First-principles data

- orthorhombic titanium tin selenide TiSnSe4 in Imma: DFT (PBE) (remark: doubtful: it includes the strain energy of another functional's geometry) ΔH_f -0.66 eV atom⁻¹
- orthorhombic strontium calcium germanide SrCaGe in Pnma: RPBE+D3 (remark: doubtful: it includes the strain energy of another functional's geometry) ΔH_f -0.59 eV atom⁻¹
- rhombohedral ordered Al1.5Ga0.5O3 in R-3: SCAN (remark: doubtful: it includes the strain energy of another functional's geometry) ΔH_f -3.08 eV atom⁻¹
- WSSe in R3m, sheet, 1 layer: PET-OMat-S (machine-learned potential) (remark: doubtful: it includes the strain energy of another functional's geometry) ΔH_f -0.68 eV atom⁻¹
- trigonal AgSb2AlSe5 in P3m1: rev-vdW-DF2 ΔH_f -0.35 eV atom⁻¹
- tetragonal ordered Ba0.5Sr0.5Hf0.5Zr0.5O3 in P4/nmm: DFT (r2SCAN) (remark: doubtful: it includes the strain energy of another functional's geometry) ΔH_f -3.67 eV atom⁻¹
- Sn2Pt2S3Se3Te2 in Pm: revPBE (remark: doubtful: it includes the strain energy of another functional's geometry) ΔH_f -0.25 eV atom⁻¹
- ZB gallium arsenide: rev-vdW-DF2 (remark: doubtful: it includes the strain energy of another functional's geometry) ΔH_f -0.32 eV atom⁻¹ [experiment: formation enthalpy = -17 kcal/mol (298 K)]
- rhombohedral yttrium titanium tin oxide Y4Ti3SnO14 in R-3m: TPSS ΔH_f -3.23 eV atom⁻¹
- monoclinic ordered K0.5Rb0.5TaO3 in C2/m: DFT (PBEsol) ΔH_f -2.70 eV atom⁻¹
- Cd6Se3Te2S in Cm: DFT (PBE) (remark: doubtful: it includes the strain energy of another functional's geometry) ΔH_f -0.56 eV atom⁻¹
- Na2AuSb in Cmcm: DFT (r2SCAN) (remark: doubtful: it includes the strain energy of another functional's geometry) ΔH_f -0.55 eV atom⁻¹